Computed values

Crystal & Case & Functional & Remark & Internuclear distance of the cobalt-hydrogen bond [Å] & Shortest Co-Co bond distance [Å] & Maximum Co–Co bond length [Å] & Cobalt–sulfur bond distance to the adsorbate [Å] \\
\hline
clean Co(0001) surface & surface Co atom (bonded to H and 9 Co, and to S of the adsorbate; 0.1 Å above the adsorbate-free surface's top heavy atom) beside reacted PhSH (split into C6H5S (on Co) and H (on Co)), coverage 1.19 per nm² & r2SCAN+rVV10 & other products may be lower & 1.74 & 2.41 & 2.53 & 2.31 \\